Simulation summary

HSE06 predicts that Pb2Ge2STe3 (R3m, No. 160) (+3.6% biaxial strain parallel to (0001)) has a calculated band gap of 1.07 eV.